| compound | symmetry | system | functional | remark | result |
|---|---|---|---|---|---|
| (110) TiNbSi₄ surface | No. 22 | slab thickness = 8.3 Å | PBEsol | - | E_vac − E_F 4.21 eV |
| ZrSSe | P63mc | sheet, 4 layers | PBE+D3(BJ) | doubtful | ionization potential (IP) 5.79 eV |